Within HSE06 on r2SCAN geometries, an O atom (bonded to 1 In and 3 Zn at 2.00 to 2.18 Å) in amorphous InGaZnO4 (cooled at 3 K/ps) (defect-free, quenched sample 5) (remark: such values missed their lab check; a learned potential made the glass) is found to have a ¹⁷O C_Q of 2.68 MHz. Within LAK, the C_O substitutional defect in an Pt(111)/amorphous HfO₂/Pt(111) metal-insulator-metal stack (1.2 Å from the outermost electrode layer at interface 1, site with 2 Hf + 1 Pt nearest neighbours, areal density 9.9×10¹³ cm⁻²) (remark: one site in one model; the defect moves or rebonds away from this site; includes another atom's leaving its site; includes a wider rearrangement of the stack; run without spin; not checked against measurements) is found to have an E^f(EF = EF,electrode) with atomic chemical potentials μ from graphite and molecular O₂ of 2.83 eV. a free-standing (111) film of 2 cation layers cut from polar orthorhombic (Pca21) ZrO2 (polar axis c, with 4 H2O taken up on each face and 1 × (H⁺ taken off on the positive face and H⁺ added on the negative face) per 46 Å² cell) was studied in r2SCAN+rVV10 (remark: not checked against measurements), where its tensile (+) or compressive (−) surface stress along the cell's 7.17 Å axis equals 0.71 N/m, its surface stress perpendicular to the 7.17 Å cell edge (tensile positive) equals 0.76 N/m and its shear surface stress along the 7.17 Å cell edge (absolute value) equals 0.03 N/m. Hᵢ-Hᵢ in β-silicon nitride (charge -1, spin 1/2, about Cs symmetry, nucleus: N with 3 Si at 1.71 to 1.75 Å, 1.75 Å from the atom with the most spin, mean of 2 alike, the lower in isotropic coupling's size of 2 such) was studied in r2SCAN on HSE06 geometries (remark: this charge is never the stable one; in a test radical the isotropic part was over 25% off the all-electron value), where its isotropic ¹⁴N hfcc equals 12.5 MHz and its axial part b of the ¹⁴N hyperfine interaction (A∥ = a_iso + 2b) equals 1.23 MHz. Within transition-state theory on optB88-vdW//r2SCAN+rVV10, Mo(CO)6 adsorbed on a full inhibitor layer of benzenethiol (bound by PhSH + OH* → C6H5S* + H2O; 2.7 per nm²) on amorphous Al₂O₃ with 7.2 OH/nm² (1.11 nm² supercell) (remark: not checked against measurements; one patch of a glass that a learned potential made; the slab has a lower form; with estimated vibrations) is found to have a kB T² d ln k_des/dT for molecular desorption at 250 °C of 0.96 eV, a log10(k_des/s⁻¹) for molecular desorption at 150 °C of 4.9, a log10(k_des/s⁻¹) for molecular desorption at 250 °C of 7.1 and a log10(k_des/s⁻¹) for molecular desorption at 350 °C of 8.6. gaseous SnCl4(PH3)⁻ (doublet, anion of: tetrachloro(phosphine)tin) was studied in ωB97X-D3(BJ), where its largest Cl–Sn–P bond angle equals 169 °. Within a mean-field microkinetic model on r2SCAN+rVV10//rev-vdW-DF2 (worse than guessing on published processes), thermal ALD of Ni₂Si on Ni-terminated δ-Ni₂Si(100) (b < a < c setting) using NiCl₂ followed by SiH₃Cl (doses: 10 Pa for 2 s then 100 Pa for 10 s, with 5 s purges) (remark: this model missed its lab check; growth from the precursor alone may be false; some by-products' volatility is assumed; saturation is unsure, as dense layers rebuild the surface; self-limited growth, off the film's composition; the amount may depend on the film's assumed reach) is found to have a net areal density of Ni atoms added per cycle at 100 °C of 26 atoms/nm² and a net areal density of Si atoms added per cycle at 100 °C of 53 atoms/nm². Within r2SCAN on r2SCAN+rVV10 geometries, a surface O atom (bonded to H, and to C of the adsorbate; accepting an H bond from O, donating an H bond to O; 0.5 Å above the adsorbate-free surface's top heavy atom) beside reacted CF2 (turned into CHF2O (with OH from the slab, on Si)) on α-cristobalite SiO₂(101) with 4.9 Q³ silanols/nm² (at a coverage of 0.61/nm²) (remark: other products may be lower) is found to have a Bader effective charge of oxygen in the ground state of -1.27 e and a final-state partial charge on O from Bader analysis, including the charge of the core hole of -0.76 e. the gas-phase ion-pair formation e⁻ + SnCl2(NH2) → SnCl(NH2)⁺ + Cl⁻ + e⁻ was studied in CCSD(T)//ωB97X-D3(BJ) (remark: not checked against measurements), where its thermodynamic threshold (T = 0 K) equals 7.43 eV. the gas-phase dissociation InCl2(OSiMe3)⁺ → InCl(OSiMe3) + Cl⁺ was studied in ωB97M-V//ωB97X-D3(BJ) (remark: not checked against measurements), where its dissociation energy (T = 0 K) equals 7.65 eV. C₂H₂(ads) on the mixed Mo–Si termination of tetragonal MoSi₂(110) was studied in detailed balance with unit sticking on rev-vdW-DF2 (remark: this method missed its lab check on binding energies), where its log10 k_des (s⁻¹) at 200 °C equals -15.1, its log10 k_des (s⁻¹) at 300 °C equals -9.5 and its log10 k_des (s⁻¹) at 400 °C equals -5.5. Within rev-vdW-DF2//r2SCAN+rVV10, the reaction Si-H* + Si2H6 → Si-SiH2(SiH3)* + H2 on H-passivated Si(110) with a single H bonded to every outermost Si atom (1.25 nm² supercell) (remark: r2SCAN+rVV10 missed its lab check on barriers) is found to have a barrier height measured from the adsorbed state of 2.48 eV and a transition-state level, with the zero of energy at the separated reactants of 2.23 eV. Within DFT-PBEsol, interstitial C at the coincidence interface of B20 CoSi(001) with O-terminated α-quartz SiO2(0001) (solute coverage 1 atom per 1.54 nm², 8:7 coincidence cell, 0° rotation, SiO₂ strained 2.9% and 1.8%) (remark: not checked against measurements; an idealized interface, with no sites tried inside the SiO2; the partner has distorted; the host has moments that may be an artifact; the interface was relaxed in a higher electronic state) is found to have an energy of the solute at its most stable segregation site minus that at an interstitial site in bulk CoSi of -4.15 eV. A surface Mo atom (bonded to 10 Mo, and to O of the adsorbate; 0.2 Å above the adsorbate-free surface's top heavy atom; one of 2 alike) beside intact adsorbed W(CO)6 on adsorbate-free Mo (110) facet (at a coverage of 0.89/nm²) was studied in RPBE ΔSCF on r2SCAN+rVV10 geometries (remark: its lab check passed, but had no case like this; partly dissociated, with a bond stretched by over 18%), where its binding energy Eb of the molybdenum 3d5/2 level with respect to the Fermi energy after calibration to one experimental line equals 227.77 eV and its EB(Mo 3d5/2) − EB(substrate Mo 3d5/2) equals -0.12 eV. Within B2GP-PLYP-D3(BJ)//ωB97X-D3(BJ), F⁻ production by DEA to gas-phase SnF₂Cl with SnFCl as the neutral fragment (remark: not checked against measurements) is found to have a thermodynamic threshold (T = 0 K) of -0.71 eV. Within r2SCAN+rVV10, the reaction HCl(g) → HCl(surface, split or whole) on hydroxylated β-Ga2O3(010), with 5.8 terminal OH and 5.8 bridging OH per nm², after adsorbing 0.7 HCl per nm² (1.37 nm² cell) (remark: not checked against measurements) is found to have a cumulative average reaction energy up to this coverage, starting from zero of -1.64 eV. Within DFT-r2SCAN, the 60° perfect dislocation in cubic boron arsenide [F4̄3m] (Burgers vector 1/2⟨110⟩, line along ⟨110⟩, glide plane (111), core structure: glide set, with a 5/7 ring and a single period, dipole array with cores 17 Å apart) (remark: not checked against measurements) is found to have a lowest Voronoi volume change per atom with respect to the bulk, B core of -10.1 % and a max. ΔV/V_bulk of the atomic Voronoi cells at the B core of 16.4 %. an interstitial F atom in a stack of amorphous HfO₂ between two W(110) electrodes, with 6.2 excess O atoms per nm² (2.2 angstrom from the electrode's outer atomic plane at interface no. 1, 8.8×10¹³ per square centimetre) was studied in DFT-HSE06 (remark: one site in one model), where its change in the electrode's Bader electron count caused by the defect equals -0.53 and its Q_Bader(F) equals -0.79 e. Within r2SCAN+rVV10//rev-vdW-DF2, the loss of one H atom from adsorbed Si₂H₆ to the Rh(111) surface, leaving SiH₃SiH₂* and H*, at a chlorine precoverage of 4.0 atoms per nm² (surface cell area 1.01 nm²) (remark: the same calculation in rev-vdW-DF2 missed its lab check on clean surfaces' barriers; it may split as it lands; the saddle is mainly another motion than the bond's breaking; the slab's lower magnetic state isn't used; the top lies below the separated reactants or products) is found to have an ETS − EIS, with the adsorbed reactant as initial state of -0.02 eV. S substituting for Si at the metastable form of the coincidence interface of C54 TiSi2(001) with N-terminated TiN(111) (most stable site, one solute atom per 1.38 nm², matched at 7:19 surface cells, rotated by 4.2°, TiN strained by -3.1% and -3.6%, with a the shortest axis and c the longest) was studied in DFT-r2SCAN (remark: an idealized interface, with no sites tried inside the TiN; the clean interface may be only metastable), where its solute-to-nearest-Ti distance for the S solute equals 2.38 Å, its solute-to-nearest-Si distance for the S solute equals 2.68 Å, its net Bader charge of the S solute equals -1.22 e and its sulfur solute atomic volume from Voronoi analysis equals 14.9 Å3. Within scalar-relativistic CCSD(T), an isolated neutral Mg–Tc atom pair (lowest-lying state found, measured from the free-atom dissociation limit) (remark: not checked against measurements) is found to have an interatomic potential at 0.25 Å of 5889.1 eV, an interatomic potential at 0.3 Å of 3837.5 eV, an interatomic potential at 0.35 Å of 2641.1 eV, an interatomic potential at 0.4 Å of 1898.9 eV, an interatomic potential at 0.45 Å of 1391.6 eV and an interatomic potential at 0.5 Å of 1016.7 eV. Within DFT-r2SCAN, Ti(B) in monoclinic Al₇BN₈ [Cm] (ordered alloy) is found to have a Bader charge on Ti for defect charge state q = +1 of 2.07 e, a Bader charge on Ti for defect charge state q = 0 of 1.81 e and a Bader charge on Ti for defect charge state q = -1 of 1.45 e. Within HSE06-D3(BJ)//r2SCAN+rVV10, the etch step CH3Cl(g) → CH3 (on 1 O) + Cl (on 1 Ti) (CH3Cl breaking its C-Cl bond) on (110) face of rutile TiO₂ without adsorbates (1.15 nm² surface cell) (remark: not checked against measurements; sensitive to the slab's thickness) is found to have a barrier height measured from the adsorbed state of 1.87 eV, a relative energy of the transition state, with the separated reactants as zero of 1.14 eV, an activation barrier in the reverse direction of 2.57 eV and an effective activation energy Ea,eff (largest uphill climb from any state to a later one) of 1.87 eV. Within DFT-r2SCAN, La(Hf) in orthorhombic HZO [Cmmm] is found to have an unpaired electron number in the q = 0 state of 1 and an unpaired electron number in the q = -1 state of 0.0.